Compound; Symmetry; System; Theory; Remark; Result
amorphous InGaZnO_x (In/Ga/Zn molar ratio 4/2/3); -; "O atom (bonded to 1 In and 2 Zn; 3.63 Å from the defect) at an O vacancy (charge +2; the missing O was bonded to 2 In, 1 Ga and 1 Zn; nearest metals Ga at 2.1 Å, In at 2.4 Å, In at 2.5 Å, Zn at 2.7 Å and In at 3.0 Å)"; LAK on r2SCAN geometries; "such values missed their lab check; a learned potential made the glass"; quadrupole coupling C_Q of ¹⁷O 5.24 MHz
ZnTe; -; Ti_Zn defect; HSE; this method missed its lab check; "highest stable charge 1 e; lowest stable charge 0.00 e"
polar orthorhombic (Pca21) HfO2 with Si on 6.25% of the cation sites; -; (111) film at 0% biaxial strain, one quasi-random Hf30Si2O64 cell, uniform polarization reversal with the polar and spacer layers swapping roles; r²SCAN; "not checked against measurements; another path to the same state is lower"; switching barrier 18.8 meV per formula unit
amorphous InGaZnO4 of low density (5.53 g/cm³); -; "O atom (bonded to 1 In and 2 Ga; 3.04 Å from the defect) at an O vacancy holding two H (charge 0; as two H on metals; the missing O was bonded to 2 In and 2 Zn; nearest metals In at 2.0 Å, Zn at 2.2 Å, In at 2.3 Å, Zn at 2.5 Å and Zn at 3.5 Å)"; HSE06 on r2SCAN geometries; "such values missed their lab check; a learned potential made the glass"; quadrupole coupling C_Q of ¹⁷O 4.06 MHz
amorphous In-Ga-Zn oxide (In:Ga:Zn = 1:1:4); -; "In atom (bonded to 6 O; 3.79 Å from the defect) at an O vacancy holding one H (charge -1; as H on metal; the missing O was bonded to 1 In and 3 Zn; nearest metals Zn at 1.6 Å, Zn at 1.8 Å, In at 2.0 Å, Zn at 2.1 Å and Zn at 3.5 Å)"; LAK on r2SCAN geometries; "such values missed their lab check, which had only other elements; a learned potential made the glass; it may ionize in a larger cell; metals trap two of the electrons, and in HSE06 such forms are almost never as stable as charge +1; the sign means little, as η is near 1"; quadrupole coupling C_Q of ¹¹⁵In 120 MHz
electron-induced loss of a singly charged oxygen cation from gas-phase ReO2(OH) leaving neutral ReO(OH) and 2 free electrons; -; -; ωB97M-V//ωB97X-D3(BJ); not checked against measurements; thermochemical threshold energy at 0 K 20.53 eV
α-Al2O3; R-3c; P_i defect; DD-RSH-CAM; "a lower state may be missing; not converged with the cell's size; this method missed its lab check on levels"; "zero phonon line (electron capture at charge +4) 6.70 eV; relaxation energy (electron capture at charge +4) 2.66 eV; mean phonon energy (electron capture at charge +4) 82 meV; classical barrier to nonradiative capture (electron capture at charge +4) 1.53 eV; emission peak if radiative (electron capture at charge +4) 4.04 eV; emission width at 300 K (electron capture at charge +4) 1.15 eV"
Pca2_1 HfO2 (001) slab in vacuum (8 cation layers); -; bare slab, polar direction along c, face labels follow the polarization of the bulk-truncated structure; one-shot HSE06 on r2SCAN+rVV10 orbitals and geometries; "not checked against measurements; the film left that phase as it relaxed, and what it became depends on the search"; "excess energy per surface area (mean of both faces, relative to the crystal) 1.310 J/m²; energy relative to the bulk monoclinic (P21/c) phase 339.7 meV per cation"
isolated In atom on suspended pristine graphene; -; as adsorbed; r2SCAN+rVV10; -; "Bader charge of In 0.71 e; shortest In-C distance 2.79 Å"
reaction AlCpI2* → AlI2* + (Cp)* on Al/Ni-terminated NiAl(110); -; -; r2SCAN+rVV10//rev-vdW-DF2; this method puts whole depositions too far uphill; reaction energy (each species adsorbed separately) -0.23 eV
BHF2/Mo(111); -; -; detailed balance with unit sticking on optB88-vdW//rev-vdW-DF2; the same calculation in rev-vdW-DF2 missed its lab check on binding energies; "log10 of the desorption rate constant in s⁻¹ (200 °C) 4.2; log10 of the desorption rate constant in s⁻¹ (300 °C) 6.4; log10 of the desorption rate constant in s⁻¹ (400 °C) 7.9"
SiH2Cl2 adsorbed on an amorphous Si3N4 surface carrying 4.3 NH2 and 4.3 NH groups per nm²; -; molecularly adsorbed at 0.86 per nm²; rev-vdW-DF2//r2SCAN+rVV10; "not checked against measurements; one small patch, and a learned potential made the glass; the surface is metastable, as it has a lower form"; adsorption energy (negative if bound) -0.84 eV